Simulation summary

* rhombohedral zinc tin antimonide ZnSn₃Sb₄ (space group R3m): r2SCAN+rVV10 L* (CIELAB colour) 70, a* value -2, b* coordinate in CIELAB colour space -2, chroma C* 3
* Ti2Fe2Ni2GaAl (space group P-4m2): DFT-r2SCAN L* (CIELAB colour) 76, a* value 0.00, b* coordinate in CIELAB colour space 1, chroma C* 1
* orthorhombic PSiSn (space group Cmcm): r2SCAN+rVV10 L* (CIELAB colour) 73, a* value 6, b* coordinate in CIELAB colour space -3, chroma C* 7
* orthorhombic La₂Au₃Ga intermetallic (space group Imm2): DFT-r2SCAN L* (CIELAB colour) 76, a* value -3, b* coordinate in CIELAB colour space 9, chroma C* 9
* tetragonal lanthanum iridium gallium nitride LaIrGaN (space group P4/nmm): DFT-r2SCAN L* (CIELAB colour) 62, a* value -4, b* coordinate in CIELAB colour space -8, chroma C* 9
* La6RhIr2N (space group R3): DFT-r2SCAN L* (CIELAB colour) 72, a* value -2, b* coordinate in CIELAB colour space 1, chroma C* 3
* tetragonal scandium zirconium gold nitride Sc₂ZrAuN (space group P4/mmm): DFT-r2SCAN L* (CIELAB colour) 76, a* value -5, b* coordinate in CIELAB colour space -5, chroma C* 7
* monoclinic nickel gallium silicide Ni₈GaSi₂ (space group C2/m): DFT-r2SCAN L* (CIELAB colour) 80, a* value 1, b* coordinate in CIELAB colour space 9, chroma C* 9